First-principles data

* Cs<sub>2</sub>AgCrCl<sub>6</sub> [P-3m1, #164]: r2SCAN+rVV10 atomic volume 27.6 A^3/atom
* Zr3C2N [P63/mmc]: DFT (r2SCAN) atomic volume 13.0 A^3/atom
* LuMnFeO<sub>4</sub> [P2/m, #10]: DFT (r2SCAN) atomic volume 12.3 A^3/atom
* La<sub>3</sub>Mn<sub>2</sub>Al<sub>3</sub>O<sub>12</sub> [R3, #146]: DFT (r2SCAN) atomic volume 10.7 A^3/atom